Q: What does r2SCAN meta-GGA give for HfMnGe (No. 139)?
A: The lightness in the CIE L*a*b* color space is 72, the a* (CIELAB colour) is 4, the b* (CIELAB color) is 0.00 and the chroma (C*ab) is 4.

Task: estimate the r2SCAN meta-GGA result for Y₂SiB₃ (No. 69).
Answer: lightness in the CIE L*a*b* color space 71, a* (CIELAB colour) -1, b* (CIELAB color) -4 and chroma (C*ab) 4

Task: estimate the r2SCAN meta-GGA result for Zr₂Pd₂Ag (No. 127).
Answer: lightness in the CIE L*a*b* color space 76, a* (CIELAB colour) -3, b* (CIELAB color) 2 and chroma (C*ab) 3

Task: estimate the r2SCAN meta-GGA result for Sc2Pt3Cu4 (C2/m).
Answer: lightness in the CIE L*a*b* color space 74, a* (CIELAB colour) 0.00, b* (CIELAB color) -5 and chroma (C*ab) 5

Task: estimate the r2SCAN meta-GGA result for YbCu₂ (No. 74).
Answer: lightness in the CIE L*a*b* color space 83, a* (CIELAB colour) -1, b* (CIELAB color) 4 and chroma (C*ab) 4

Task: estimate the r2SCAN+rVV10 result for La₂PtTe (No. 166).
Answer: lightness in the CIE L*a*b* color space 56, a* (CIELAB colour) -1, b* (CIELAB color) -15 and chroma (C*ab) 15

Q: What does r2SCAN meta-GGA give for Ba2MgCu3As4 (P-4m2)?
A: The lightness in the CIE L*a*b* color space is 65, the a* (CIELAB colour) is -2, the b* (CIELAB color) is -5 and the chroma (C*ab) is 5.

Task: estimate the r2SCAN meta-GGA result for Y₂ScZnO (No. 123).
Answer: lightness in the CIE L*a*b* color space 79, a* (CIELAB colour) -4, b* (CIELAB color) 3 and chroma (C*ab) 6

Q: What does r2SCAN+rVV10 give for Ga₄BiAs₃ (No. 38)?
A: The lightness in the CIE L*a*b* color space is 70, the a* (CIELAB colour) is 1, the b* (CIELAB color) is 1 and the chroma (C*ab) is 1.

Task: estimate the r2SCAN meta-GGA result for Mg₂ZrIn₅ (No. 139).
Answer: lightness in the CIE L*a*b* color space 87, a* (CIELAB colour) -1, b* (CIELAB color) 1 and chroma (C*ab) 2

Task: estimate the r2SCAN meta-GGA result for LaNiGaN (No. 129).
Answer: lightness in the CIE L*a*b* color space 64, a* (CIELAB colour) 2, b* (CIELAB color) -2 and chroma (C*ab) 3

Task: estimate the r2SCAN meta-GGA result for Y₂Pt₆Ge (No. 164).
Answer: lightness in the CIE L*a*b* color space 77, a* (CIELAB colour) 4, b* (CIELAB color) -1 and chroma (C*ab) 4